DFT results

Formula & Space group & Method & Energy relative to the composition-weighted average of MgIn2S4 and MgAl2S4 in their Fd-3m forms [meV/atom] \\
\hline
rhombohedral InAl3Mg2S8 & R-3m & RPBE & 14.15 \\